First-principles data

Q: What does BEEF-vdW on rescaled rev-vdW-DF2 geometries give for stepped Rh(211) carrying a layer of N atoms (5.6 N atoms/nm²) (remark: the same calculation in rev-vdW-DF2 missed its lab check on pure metals; metastable, as a structure with two adatoms bonded lies lower)?
A: The mean adsorption energy per N atom (N taken from gaseous NH3 minus 3/2 H2, negative if exothermic) is 0.71 eV.

Q: What does BEEF-vdW on rescaled rev-vdW-DF2 geometries give for stepped Ir(211) carrying a layer of N atoms (5.5 N atoms/nm²) (remark: the same calculation in rev-vdW-DF2 missed its lab check on pure metals; metastable, as a structure with two adatoms bonded lies lower)?
A: The mean adsorption energy per N atom (N taken from gaseous NH3 minus 3/2 H2, negative if exothermic) is 0.74 eV.

Task: estimate the RPBE on rescaled rev-vdW-DF2 geometries result for a layer of atomic N on the Si-terminated C49-TiSi2(021) surface (axes a < c < b, 4.9 N atoms/nm²) (remark: the same calculation in rev-vdW-DF2 missed its lab check on pure metals; the real surface would probably be partly covered by its own adatoms).
Answer: mean adsorption energy per N atom (N taken from gaseous NH3 minus 3/2 H2, negative if exothermic) 0.06 eV